| Formula | Space group | Theory | Remark | Formation energy [eV/atom] |
|---|---|---|---|---|
| Ti4TaC4 | I4/m | OFR2 | - | -0.93 |
| BeS<sub>3</sub>SeZn<sub>3</sub> | No. 160 | r²SCAN+D3(BJ)-ATM | doubtful: it includes the strain energy of another functional's geometry | -0.99 |
| Ba<sub>2</sub>O<sub>4</sub>Ta | No. 139 | DFT (PBEsol) | - | -2.90 |
| Ag<sub>5</sub>AuCa<sub>3</sub>Mg<sub>3</sub> | No. 8 | r2SCAN meta-GGA | - | -0.31 |
| C<sub>2</sub>SrTi<sub>2</sub> | No. 139 | SCAN | doubtful: it includes the strain energy of another functional's geometry | -0.32 |
| MgCd4Te5 | Imm2 | r2SCAN meta-GGA | - | -0.66 |
| Au<sub>2</sub>GePd<sub>2</sub>Si<sub>3</sub>Sr<sub>2</sub> | No. 5 | GAM | - | -0.36 |
| Ni<sub>2</sub>PdRu | No. 123 | DFT-LDA | - | 0.20 |